DFT results

clean Ge-terminated Si(001)-(2×1), reaction SiH2Cl2(g) → SiH2Cl* + Cl* (dissociative adsorption; the two halves go to facing atoms of two dimer rows) at whichever two nearby dimer atoms give the lowest path (bare Ge and bare Ge), 2.36 nm² cell | r2SCAN+rVV10 | d(Si-Ge) of the new bond, product: 2.38 Å | d(Cl-Ge) of the new bond, product: 2.23 Å